DFT results

orthorhombic calcium titanate (010)/tetragonal tin monoxide (001) by r2SCAN+rVV10 with HSE06 band edges → valence band offset ΔEv (positive if lower in the substrate) -2.32 eV, conduction band offset ΔEc (positive if lower in the substrate) 1.36 eV
palladium monosilicide/In₂AsP(110) by r2SCAN with HSE06 band edges (remark: this method failed a lab check: a barrier's change between two contacts on one III–V crystal; this method failed a lab check: a barrier's change between two nitrides or other such compounds on Si or Ge) → φBn 0.00333 eV, φBp 0.747 eV
orthorhombic dicalcium stannide (001)/tetragonal Si₃Ge(110) [diamond structure (100)] by r2SCAN+rVV10 with HSE06 band edges → valence band offset ΔEv (positive if lower in the substrate) 0.333 eV, conduction band offset ΔEc (positive if lower in the substrate) -0.112 eV
cubic aluminum arsenide (110)/orthorhombic ruthenium diantimonide (110) by r2SCAN+rVV10 with HSE06 band edges → valence band offset ΔEv (positive if lower in the substrate) -0.431 eV, conduction band offset ΔEc (positive if lower in the substrate) 1.03 eV
cubic potassium chloride (110)/orthorhombic indium monosulfide (100) stack by r2SCAN+rVV10 → work of separation 0.247 J/m2, d_min (film–substrate) 2.50 Å, potential step due to the interface dipole -1.72 eV
cubic hafnium oxide (111)/zircon-type yttrium orthovanadate (100) stack by r2SCAN+rVV10 → work of separation 1.38 J/m2, d_min (film–substrate) 2.10 Å, potential step due to the interface dipole -0.387 eV
Cmcm InI(111) on Cc Cu2GeSe3(010) by r2SCAN+rVV10 → work of separation 0.476 J/m2, d_min (film–substrate) 2.74 Å, potential step due to the interface dipole -0.291 eV
monolayer calcium hydroxide stacked on monolayer ZrSSe by r2SCAN+rVV10 with HSE06 band edges → conduction band offset ΔEc (positive if lower in the bottom layer) 3.90 eV
Y2MgNi16 (space group R3m) by r2SCAN → site magnetic moment (max.) 0.53 μB, μ_0M_s 0.34 T, magnitude of the spin polarisation P at the Fermi energy 69 %, energy by which FM order is favored over the best competing order 34 meV per magnetic atom
tetragonal VNi₃(112)/hexagonal AuSn(0001) stack by r2SCAN+rVV10 → work of separation 2.59 J/m2, d_min (film–substrate) 2.47 Å, contact potential across the interface 0.778 eV
Cd₀.₅₆₂₅Zn₀.₄₃₇₅Se/Hg₀.₅Zn₀.₁₂₅Cd₀.₂₅Mg₀.₁₂₅S₀.₈₇₅Se₀.₁₂₅ heterostructure, strained to InP (001) by HSE06 + SOC → conduction band offset ΔEc (positive if lower in the first layer) -0.544 eV, valence band offset ΔEv (positive if lower in the second layer) 0.188 eV, calculated bandgap of the first layer 1.68 eV, calculated bandgap of the second layer 1.33 eV
AlCa on amorphous HfO2 by r2SCAN with HSE06 band edges (remark: a learned potential made the glass; doubtful) → φBp 4.70 eV